SOGGA predicts that NbSe2H (R3m) has an electron effective mass of 0.57 m_e.